| formula | functional | stretched Si-H bond length in the TS geometry (bond breaking) [angstrom] | transition-state imaginary-mode wavenumber with immobile slab atoms, sign dropped [cm⁻¹] | q_Bader(ads) at the TS [e] | ZPE correction to Ea,fwd [eV] |
|---|---|---|---|---|---|
| SiH2CH3(ads) → SiHCH3(ads) + H(ads) on Si-terminated Mo3Si(110) | rev-vdW-DF2 | 2.34 | 400 | -0.33 | -0.06 |